DFT results

| formula | symmetry | case | method | remark | result | observed |
|---|---|---|---|---|---|---|
| TiTaPt₂Al₄ | #25 | V_Al× center (site 3 of 4), 32-atom cell, chemical potentials of the pure elements | r²SCAN | - | formation energy 2.23 eV | - |
| Pt₂Al₃ | #164 | Si_Pt center, substituted fraction x = 1/18 | r²SCAN | doubtful | substitution energy 3.58 eV | - |
| LiMnBO3 | P-6 | neutral O vacancy (site 1 of 3), 36-atom cell | r²SCAN+rVV10 | not the ground state | calculated widest gap near the Fermi level 1.479 eV; calculated gap between filled and empty levels 1.479 eV | - |
| 3C-Ag | - | (311) facet, slab thickness = 15.9 Å | HISS | - | work function 3.98 eV | Ag (fcc, Fm-3m): work function = 4.26 eV |
| Fe₂Pt₃Ni₃ | #47 | Pt_Fe× center, 32 atoms/cell | r²SCAN | - | mean outward shift of the defect site's first shell of neighbours 0.046 Å; largest shift of a host atom 0.081 Å | - |
| IrCo | - | (010)-cut slab, film thickness ca. 8 Å, {0001} surface in the underlying hexagonal setting | HSE06 | - | net magnetic moment 1.41 μB per atom | - |
| Au₂Ag | #62 | - | r²SCAN+SOC | - | density of states within about 0.4 eV of the Fermi level 0.260 states/eV per atom | - |
| Al₄NAs₃ | #5 | V_Al× center (next to 4 As), 48 atoms/cell | LDA | - | density of states within about 0.4 eV of the Fermi level 0.156 states/eV per atom | - |
| La₂Se₃ | #11 | V_Se× center (4-fold site), 30 atoms/cell | TASK | - | calculated widest gap near the Fermi level 1.586 eV; calculated gap between filled and empty levels 0.000 eV | undoped La2Se3 (I-43d): band gap = 2.3 eV |
| Co7Cu3 | Amm2 | - | PET-OMat-S (machine-learned potential) | - | elastic Debye temperature 428.6 K | - |
| ordered Sc₀.₃₇₅In₀.₃₇₅Al₀.₂₅N | #156 | Alᵢ× center, 32 atoms/cell | r²SCAN | - | largest shift of a host atom 1.294 Å | - |
| Pt₅Ni₂Si | #55 | V_Pt× center (next to 4 Ni, 7 Pt and 1 Si), 32 atoms/cell | r²SCAN+rVV10 | - | density of states within about 0.4 eV of the Fermi level 0.684 states/eV per atom; spin polarisation near the Fermi level -42.84 %; net spin moment of the cell 10.94 μB; largest spin moment on one atom 1.116 μB | - |